Calculated properties

When an O vacancy (charge +1; the missing O was bonded to 1 In and 2 Ga; nearest metals Ga at 1.7 Å, In at 2.7 Å, Ga at 2.9 Å, Ga at 3.0 Å and Zn at 3.1 Å) in a-In–Ga–Zn–O with cation ratio In:Ga:Zn = 1:2:1 is calculated with HSE06 on r²SCAN geometries (remark: not checked against measurements; a learned potential made the glass; this form is never the stable one in HSE06), the In, Ga and H hyperfine-induced ESR width (SD of the full spectrum about its centre) is 146.9 mT, the second-moment width √M$_2$ of the full In, Ga and H ESR hyperfine envelope omitting the nucleus with the largest share of M$_2$ is 4.8 mT and the effective fraction of the ~170-atom cell over which the spin is delocalised (participation ratio) is 0.018. We ran HSE06 on r²SCAN geometries on an O vacancy (charge +1; the missing O was bonded to 2 Ga and 1 Zn; nearest metals Ga at 1.6 Å, Zn at 2.0 Å, Ga at 2.9 Å, Zn at 3.0 Å and Ga at 3.4 Å) in amorphous Ga-Zn mixed oxide with a molar Ga-to-Zn ratio of 1:5 (remark: not checked against measurements; a learned potential made the glass; this form is never the stable one in HSE06) and found that its In, Ga and H hyperfine-induced ESR width (SD of the full spectrum about its centre) is 80.2 mT, its second-moment width √M$_2$ of the full In, Ga and H ESR hyperfine envelope omitting the nucleus with the largest share of M$_2$ is 0.4 mT and its effective fraction of the ~150-atom cell over which the spin is delocalised (participation ratio) is 0.037. We ran HSE06 on r²SCAN geometries on an O vacancy holding one H (charge 0; as H on metal; the missing O was bonded to 3 Ga; nearest metals Ga at 1.7 Å, Ga at 1.9 Å, Ga at 2.2 Å, In at 3.1 Å and Ga at 3.4 Å) in amorphous In-Ga mixed oxide with a molar In-to-Ga ratio of 1:5 (remark: not checked against measurements; a learned potential made the glass; this form is never the stable one in HSE06) and found that its In, Ga and H hyperfine-induced ESR width (SD of the full spectrum about its centre) is 696.3 mT, its second-moment width √M$_2$ of the full In, Ga and H ESR hyperfine envelope omitting the nucleus with the largest share of M$_2$ is 9.7 mT and its effective fraction of the ~180-atom cell over which the spin is delocalised (participation ratio) is 0.024. We ran r²SCAN on interstitial H (charge 0; as H on metal; nearest metals Zn at 1.8 Å, Ga at 1.9 Å, Ga at 2.8 Å, Ga at 2.8 Å and Zn at 3.1 Å) in a-In–Ga–Zn–O with cation ratio In:Ga:Zn = 1:3:2 (remark: not checked against measurements; a learned potential made the glass; this form is never the stable one in HSE06) and found that its In, Ga and H hyperfine-induced ESR width (SD of the full spectrum about its centre) is 16.1 mT, its second-moment width √M$_2$ of the full In, Ga and H ESR hyperfine envelope omitting the nucleus with the largest share of M$_2$ is 8.9 mT and its effective fraction of the ~170-atom cell over which the spin is delocalised (participation ratio) is 0.037. When interstitial H (charge 0; as H on metal; nearest metals Zn at 1.7 Å, Zn at 2.3 Å, In at 2.7 Å, Ga at 2.7 Å and Zn at 3.0 Å) in a-In–Ga–Zn–O with cation ratio In:Ga:Zn = 1:1:2 is calculated with LAK on r²SCAN geometries (remark: not checked against measurements; a learned potential made the glass; this form is never the stable one in HSE06), the In, Ga and H hyperfine-induced ESR width (SD of the full spectrum about its centre) is 20.0 mT, the second-moment width √M$_2$ of the full In, Ga and H ESR hyperfine envelope omitting the nucleus with the largest share of M$_2$ is 9.4 mT and the effective fraction of the ~160-atom cell over which the spin is delocalised (participation ratio) is 0.032. When an O vacancy (charge +1; the missing O was bonded to 2 Ga and 1 Zn; nearest metals Ga at 1.6 Å, Zn at 1.8 Å, Ga at 2.0 Å, Ga at 3.3 Å and Ga at 3.4 Å) in a-In–Ga–Zn–O with cation ratio In:Ga:Zn = 1:1:4 is calculated with HSE06 on r²SCAN geometries (remark: not checked against measurements; a learned potential made the glass; it may ionize in a larger cell; this form is never the stable one in HSE06), the In, Ga and H hyperfine-induced ESR width (SD of the full spectrum about its centre) is 68.8 mT, the second-moment width √M$_2$ of the full In, Ga and H ESR hyperfine envelope omitting the nucleus with the largest share of M$_2$ is 34.7 mT and the effective fraction of the ~160-atom cell over which the spin is delocalised (participation ratio) is 0.051. When an O vacancy holding one H (charge 0; as H on metal; the missing O was bonded to 2 In and 1 Zn; nearest metals Zn at 1.9 Å, In at 2.2 Å, In at 2.2 Å, In at 3.2 Å and Zn at 3.2 Å) in low-density amorphous InGaZnO$_4$ (5.53 g/cm³) is calculated with HSE06 on r²SCAN geometries (remark: not checked against measurements; a learned potential made the glass; it may ionize in a larger cell; this form is never the stable one in HSE06), the In, Ga and H hyperfine-induced ESR width (SD of the full spectrum about its centre) is 916.3 mT, the second-moment width √M$_2$ of the full In, Ga and H ESR hyperfine envelope omitting the nucleus with the largest share of M$_2$ is 19.6 mT and the effective fraction of the ~170-atom cell over which the spin is delocalised (participation ratio) is 0.019. When an O vacancy (charge +1; the missing O was bonded to 2 In, 1 Ga and 1 Zn; nearest metals In at 1.9 Å, Zn at 2.2 Å, In at 2.4 Å, Ga at 2.6 Å and Ga at 3.7 Å) in a-In–Ga–Zn–O with cation ratio In:Ga:Zn = 2:3:1 is calculated with r²SCAN (remark: not checked against measurements; a learned potential made the glass; it may ionize in a larger cell; this form is never the stable one in HSE06), the In, Ga and H hyperfine-induced ESR width (SD of the full spectrum about its centre) is 603.5 mT, the second-moment width √M$_2$ of the full In, Ga and H ESR hyperfine envelope omitting the nucleus with the largest share of M$_2$ is 18.6 mT and the effective fraction of the ~170-atom cell over which the spin is delocalised (participation ratio) is 0.034. When an O vacancy holding one H (charge 0; as H on metal; the missing O was bonded to 3 Ga; nearest metals Ga at 1.8 Å, In at 2.0 Å, Ga at 2.7 Å, Ga at 3.3 Å and Ga at 3.4 Å) in amorphous In-Ga mixed oxide with a molar In-to-Ga ratio of 1:1 is calculated with r²SCAN (remark: not checked against measurements; a learned potential made the glass; this form is never the stable one in HSE06), the In, Ga and H hyperfine-induced ESR width (SD of the full spectrum about its centre) is 98.9 mT, the second-moment width √M$_2$ of the full In, Ga and H ESR hyperfine envelope omitting the nucleus with the largest share of M$_2$ is 60.1 mT and the effective fraction of the ~180-atom cell over which the spin is delocalised (participation ratio) is 0.044. When an O vacancy (charge +1; the missing O was bonded to 3 Ga; nearest metals Ga at 1.8 Å, Ga at 1.9 Å, Ga at 2.5 Å, Zn at 3.1 Å and Ga at 3.4 Å) in amorphous Ga-Zn mixed oxide with a molar Ga-to-Zn ratio of 5:1 is calculated with LAK on r²SCAN geometries (remark: not checked against measurements; a learned potential made the glass; this form is never the stable one in HSE06), the In, Ga and H hyperfine-induced ESR width (SD of the full spectrum about its centre) is 80.8 mT, the second-moment width √M$_2$ of the full In, Ga and H ESR hyperfine envelope omitting the nucleus with the largest share of M$_2$ is 20.8 mT and the effective fraction of the ~170-atom cell over which the spin is delocalised (participation ratio) is 0.038. We ran HSE06 on r²SCAN geometries on an O vacancy (charge +1; the missing O was bonded to 3 Ga; nearest metals Ga at 1.7 Å, Ga at 2.0 Å, Ga at 2.8 Å, Ga at 3.1 Å and Ga at 3.4 Å) in amorphous-phase Ga$_2$O$_3$ (remark: not checked against measurements; a learned potential made the glass; it may ionize in a larger cell; this form is never the stable one in HSE06) and found that its In, Ga and H hyperfine-induced ESR width (SD of the full spectrum about its centre) is 87.8 mT, its second-moment width √M$_2$ of the full In, Ga and H ESR hyperfine envelope omitting the nucleus with the largest share of M$_2$ is 50.6 mT and its effective fraction of the ~180-atom cell over which the spin is delocalised (participation ratio) is 0.043. We ran HSE06 on r²SCAN geometries on an O vacancy (charge +1) in amorphous Ga-Zn mixed oxide with a molar Ga-to-Zn ratio of 1:1 (remark: not checked against measurements; a learned potential made the glass; such forms are almost never the stable ones; some sites may ionize in a larger cell; some sites aren't minima in HSE06) and found that its total In, Ga and H hyperfine broadening of the ESR signal (1σ), average of 36 sites is 68.0 mT, its narrowest overall EPR linewidth (standard deviation) from In, Ga and H hyperfine interactions across 36 sites is 2.1 mT, its rms width of the whole ESR spectrum from In, Ga and H hyperfine splittings (largest of 36 sites) is 173.3 mT and its 1σ spread of ΔB$_{rms}$ for the full ESR pattern from In, Ga and H hyperfine splittings (36 sites) is 44.6 mT.